Computed values

Crystal, Symmetry, System, Method, Mean distance from C to 3 N neighbours (for the defect's C) [Å], Mean distance from Si to 3 N neighbours (for the defect's Si) [Å], Net spin moment [μB]
BN, F-43m, "C on B's site next to Si on B's site, charge 0, Cs symmetry", DFT (r2SCAN), 1.498, 1.694, 0